DFT results

Within HISS, amorphous InGaZnO₄ with one O atom replaced by Cl (at an O site originally bonded to Zn at 1.97 Å, In at 2.06 Å, In at 2.20 Å, In at 2.21 Å) (remark: a learned potential made the glass; not checked against measurements; one site in one model) is found to have a reaction energy of filling the O vacancy (negative if favourable) (from ½Cl2, charge 0 when empty and +1 when filled, Fermi level at the conduction band minimum) of -1.05 eV and a reaction energy of filling the O vacancy (negative if favourable) (from ½Cl2, charge +2 when empty and +1 when filled, Fermi level at the conduction band minimum) of -2.63 eV.